Computed values

crystal & symmetry & case & method & remark & result \\
\hline
thermal ALD of TiSi2 on Si/Ti-terminated C54-TiSi2(131) (axes a < b < c) from Ti(N(CH3)2)4, then SiH4, then H2 & - & doses: 10 Pa for 2 s then 100 Pa for 10 s then 100 Pa for 10 s, with 5 s purges & a mean-field microkinetic model on optB88-vdW//rev-vdW-DF2 (worse than guessing on published processes) & this model missed its lab check; the model has no sink for the precursor's carbon, so any that stays limits growth; saturation is unsure, as dense layers rebuild the surface; self-limited growth, with solid Si3N4 favoured & net growth per cycle (GPC) of Si at 400 °C 5.7 atoms/nm²; net growth per cycle (GPC) of Ti at 400 °C 2.9 atoms/nm² \\
amorphous indium tin oxide (In:Sn = 9:1 in atomic ratio) with interstitial hydrogen & - & - & DD-PBE0 & a learned potential made the glass; not checked against measurements & σ over sites of the lowest single-hop barrier, proton hopping to another O, charge +1 0.23 eV \\
GaN (000$\bar{1}$) face covered with adsorbed hydrogen & - & reaction GaCl3(g) + H* → GaCl2* + HCl(g) (exchange with a surface group; the molecule's Cl atom bonds to the surface group's H atom, and the rest of the molecule stays on the surface) at a surface N atom, 0.75 ML H coverage, 1.05 nm² surface cell & rev-vdW-DF2//r2SCAN+rVV10 & not checked against measurements & ΔE$_{rxn}$ from the separated reactants to the separated products -0.18 eV \\
O vacancy with added H near the amorphous ZrO$_2$/amorphous SiO$_2$ interface & - & d$_{int}$ = 1.2 Å (in a-ZrO$_2$, from interface #1) & r2SCAN & one site in one model; not checked against measurements & binding energy with respect to atomic H (positive = exothermic binding), q = +1 → +1 3.51 eV; hydrogen binding energy (positive when bound, relative to the free atom) for E$_F$ at the bottom of the conduction band of amorphous ZrO$_2$ 2.55 eV \\
amorphous multicomponent oxide with In, Ga and Zn cations in a mole ratio of 3:1:2 & - & O atom (bonded to 2 In and 1 Ga; 3.26 Å from the defect) at an O vacancy holding one H (charge -1; as H on metal; the missing O was bonded to 1 In and 2 Zn; nearest metals Zn at 1.8 Å, Zn at 2.0 Å, In at 2.1 Å, In at 3.3 Å and Ga at 3.4 Å) & HSE06 on r2SCAN geometries & such values missed their lab check; a learned potential made the glass; it may ionize in a larger cell; metals trap two of the electrons, and in HSE06 such forms are almost never as stable as charge +1 & ¹⁷O NMR quadrupolar coupling parameter C_Q 5.07 MHz \\
4H-SiC slab with a bare (11$\bar{2}$0) face & - & surface Si atom (bonded to 3 C, and to O of the adsorbate; 0.1 Å below the adsorbate-free surface's top heavy atom) beside intact adsorbed acetylacetone (enol), surface concentration Γ = 0.93 nm⁻² & r2SCAN+rVV10 & at best metastable, as a reacted form is lower & length of the shortest silicon–carbon bond 1.80 Å; Si-C bond length (max) 1.91 Å; silicon–oxygen bond distance to the adsorbate 1.67 Å \\
antipolar orthorhombic (Pbca) HfO2 with Pr on 12.5% of the cation sites and compensating vacancies on 3.12% of the O sites & - & stress-free, one quasi-random Hf28Pr4O62 cell & r2SCAN+rVV10 & not checked against measurements; the polar phase is strongly distorted & energy difference from the polar Pca2_1 phase, E − E(Pca2_1) -5.9 meV per formula unit \\
N at the Cu(111)/Ti(0001) coincidence interface & - & most favourable solute site, one atom per 0.66 nm² of interface, 4:3 surface-cell matching, twisted by 30°, Ti lattice strained -0.6% and -0.6% & r2SCAN & an idealized interface, with no sites tried inside the Ti; a lower, rearranged form isn't counted & distance between the nitrogen solute and its closest titanium neighbor 1.87 Å; Voronoi atomic volume of segregated N 10.4 Å3 \\
Pt(111), with a quarter layer of O in fcc hollows (2×2) & - & C atom (in C9H15Pt; bonded to 3 C and Pt) of the adsorbed product of the step Pt(MeCp)Me3 → C9H15Pt* + H* (Pt(MeCp)Me3 dissociates at a C-H bond of the ring's methyl), coverage 0.94 per nm² & RPBE ΔSCF on r2SCAN+rVV10 geometries & its lab check passed, but had no case like this; the program warned about the relaxation's electronic state; the product may have lower forms & C 1s core-level binding energy (CLBE, Fermi-level reference, aligned to one measured peak) 284.44 eV \\
amorphous multicomponent oxide with In, Ga and Zn cations in a mole ratio of 4:1:1 & - & In atom (bonded to 6 O; 3.28 Å from the defect) at interstitial H (charge -1; as a hydroxyl; nearest metals In at 2.6 Å, In at 2.7 Å, In at 2.8 Å, Zn at 3.2 Å and In at 3.2 Å) & HSE06 on r2SCAN geometries & such values missed their lab check, which had only other elements; a learned potential made the glass; it may ionize in a larger cell; metals trap two of the electrons, and in HSE06 such forms are almost never as stable as charge +1 & C_Q (e²qQ/h) of ¹¹⁵In 144 MHz \\
Si-O bond cleavage of the Si(C$_2$H$_5$)(CH$_3$)$_2$-OSiH$_3$ cluster for a silylated oxide or low-k film, via acid hydrolysis by H$_3$O⁺ in water & - & reactants plus 3 explicit H2O, etchant conc. 1 M, direct non-adduct route & r2SCAN-D4/SMD//B3LYP-D4 & this method missed its lab check; probably too high, as the hydronium must stay beside the bond & relative Gibbs energy of the pre-reactive complex (25 °C, separated reactants as zero) 31.6 kJ mol⁻¹; ΔG‡ relative to separated reactants (Si-O forming, Si-O breaking, 2 H transfers, 25 °C) 106.1 kJ mol⁻¹; Gibbs energy ΔG of the post-reactive complex relative to the reactants at infinite separation (25 °C) 48.1 kJ mol⁻¹ \\
amorphous gallium zinc oxide with an atomic Ga:Zn ratio of 5:1 & - & Ga atom (bonded to 4 O at 1.79 to 1.88 Å), melt-quench model no. 3, without defects & r2SCAN & such values missed their lab check; a learned potential made the glass & gallium-71 quadrupolar coupling C_Q 14.7 MHz; asymmetry parameter η of the electric field gradient tensor 0.09 \\
oxidation of the Ge–Ge bond in the germanium cluster model Ge(OH)$_2$F–GeH$_3$ by HO$_2$⁻ in aqueous solution & - & multistep oxidation in 1 M etchant with 3 extra explicit solvent waters & ωB97M-V/C-PCM//B3LYP-D4 & this method missed its lab check; probably too high, as this functional overestimates saddles with a long O-O bond; ωB97M-V's barriers for Ge and SiGe are far above those from measured etch rates & Gibbs free energy of activation ΔG‡ at 25 °C for the greatest climb from the reactants or any previously reached minimum 83.1 kJ mol⁻¹; log10 of the pseudo-first-order Eyring rate constant per bond in s⁻¹ at 25 °C and 1 mol/L etchant -1.8 \\
the gas-phase ion-pair formation e⁻ + WOCl4(py) → WCl4(py)⁺ + O⁻ + e⁻ & - & py: pyridine & r2SCAN-D4//ωB97X-D3(BJ) & not checked against measurements & thermochemical threshold E$_{th}$(0 K) 11.71 eV \\
Ir (fcc) sigma-9 (221)[1$\bar{1}$0] symmetric tilt boundary containing Mo & - & Ir substitutional site, 2.4 Å off the boundary plane, 1 solute/0.89 nm² & r2SCAN & this method missed its lab check & segregation energy relative to a substitutional site in bulk Ir (negative = favorable segregation) 0.31 eV \\
RhSi & Pnma & interstitial Ar, another low site, Ar takes a site of Si and pushes that atom out, Ar next to 6 Rh and 1 Si, host Si displaced off the lattice sites, 0.51 Å from the nearest ideal Si site & RPBE on rescaled r2SCAN geometries & not checked against measurements; the small cell strains the interstitial, raising its energy & ΔE without ZPE vs. the lowest-energy r2SCAN site (Ar next to 4 Rh and 3 Si, host Si off-lattice) 0.22 eV \\
amorphous In-Ga oxide (In:Ga = 1:5) & - & O atom (bonded to 2 In and 1 Ga; 3.99 Å from the defect) at interstitial H (charge -1; as H on metal; nearest metals Ga at 1.5 Å, In at 2.3 Å, Ga at 2.3 Å, Ga at 3.5 Å and Ga at 3.5 Å) & r2SCAN & not checked against measurements; a learned potential made the glass; usually not the lowest form at this charge; includes a lasting rearrangement of the glass; without the cell's charged background, about 0.2 eV higher per unit of positive charge; with the core hole its sign may differ & initial-state contribution to the O 1s binding energy shift from the average over O atoms in the defect-free film -0.33 eV; initial-state chemical shift of the O 1s XPS binding energy from the same atom's defect-free value -0.04 eV \\
adsorbed Sb monomer at a type-B step (triangular microfacet) on Cu(111) & - & - & r2SCAN+rVV10 & - & nearest-neighbour distance to Cu at the foot of the step 2.61 Å; QTAIM charge at the foot of the step 0.00 e; absolute Hirshfeld spin magnetic moment at the base of the step 0.00 μB \\
TiCl* dissociation to Ti* + Cl* on Al-terminated Al$_3$Ti(110) at a preadsorbed Al(CH$_3$) density of 5.7 nm⁻² & - & periodic surface cell of 1.4 square nanometres & harmonic transition-state theory on rev-vdW-DF2 & this method missed its lab check on clean surfaces' barriers; the layer rearranges into a lower form than its reference; an adsorbed state may be short-lived; the layer has a lower arrangement that the search missed; the search may have missed a lower arrangement of the layer; no saddle, and the path may rise further & log10 of the reverse rate constant in s⁻¹ at 300 °C, per site at unit coverages 6.9 \\
Cl abstraction from adsorbed SiClN(C(CH$_3$)(NCH$_3$))(CH$_3$), giving SiN(C(CH$_3$)(NCH$_3$))(CH$_3$)* and Cl*, on Ni/Si-terminated NiSi(010) (axes b < a < c) & - & - & harmonic transition-state theory on RPBE//rev-vdW-DF2 & - & lg(k$_{fwd}$/s⁻¹) at 200 °C 10.5; lg(k$_{fwd}$/s⁻¹) at 300 °C 11.0; lg(k$_{fwd}$/s⁻¹) at 400 °C 11.4; log10 of the reverse rate constant in s⁻¹ at 300 °C, per site at unit coverages 6.1 \\
gas-phase ion-pair formation e⁻ + Mn(OH)(hfac) → Mn(hfac)⁺ + OH⁻ + e⁻ & - & hfac: hexafluoroacetylacetonato & r2SCAN-D4//ωB97X-D3(BJ) & not checked against measurements & thermochemical threshold E$_{th}$(0 K) 9.79 eV \\
gaseous Sn(MeCp)2 & - & name: bis(methylcyclopentadienyl)tin & binary-encounter-Bethe (BEB) theory on G0W0 levels//ωB97X-D3(BJ) & not checked against measurements & 50 eV total electron ionisation (EI) cross-section 34.7 Å²; 70 eV total electron ionisation (EI) cross-section 35.8 Å²; 100 eV total electron ionisation (EI) cross-section 34.1 Å²; 200 eV total electron ionisation (EI) cross-section 26.2 Å²; 500 eV total electron ionisation (EI) cross-section 15.1 Å²; 1000 eV total electron ionisation (EI) cross-section 9.04 Å² \\
AlN(0001), with OH on three in four of the top Al atoms and H2O on the rest & - & Cl atom (bonded to Zr; accepting an H bond from O; one of 4 alike) of intact adsorbed ZrCl4, coverage 1.00 per nm² & PBEsol ΔSCF on r2SCAN+rVV10 geometries & not checked against measurements; the slab has an unscreened polarization field; the surface is metastable, as it has a lower form; partly dissociated, with a bond stretched by over 18%; a bond of the surface opens & Cl 2p3/2 core-level shift (CLS) from the line of Cl bound to Zr in gas-phase ZrCl$_4$ -3.22 eV \\
GaSb & No. 216 & Zn_Ga substitutional defect at a 90° Shockley partial with Ga core, Burgers vector 1/6⟨112⟩, line along ⟨110⟩, glide plane (111), core structure: glide set, with the double-period reconstruction, one defect per 17.3 Å of line & r2SCAN & - & shortest interatomic distance from Zn in the bulk crystal (charge state -1) 2.62 Å; q_Löwdin(Zn), bulk, defect charge -1 1.17 e \\